Calculated properties

Task: estimate the PET-OMAD-S (machine-learned potential) result for In2GaBSb4 [I-42m, #121].
Answer: formation energy per atom 0.1 eV/atom

Experiment gives unstrained As2S3 (amorphous) a refractive index of 2.4 (infrared).
Q: What does r2SCANh give for As2S3 [P21/m, #11] (in the Sb2S3 lattice)?
A: The reflectance at 589 nm is 54.95 %, the refractive index n (λ = 589 nm) is 4.799, the k at 589 nm is 2.997, the refractive index n (λ = 193 nm) is 1.381 and the k at 193 nm is 1.885.

Q: What does HSE06 give for Ba2AgLiTe2F2 [P-4m2, #115]?
A: The electron effective mass m* is 0.30 m0.

Q: What does r2SCAN+rVV10 give for AuZnI3 [C2/m, #12] (in the InZnI3 lattice) (remark: doubtful: a control may not isolate what it is meant to, or may not be quite as described)?
A: The calculated bandgap energy is 2.5 eV.